Q: What does DFT (r2SCAN) give for the V_Al–C complex in OsAl in Pm-3m (C next to 4 Os and 1 Al)?
A: The d_min(C-Os) is 2.04 Å, the d_min(C-Al) is 2.08 Å and the d(C–V_Al) with the vacancy at the nearest ideal Al site is 1.20 Å.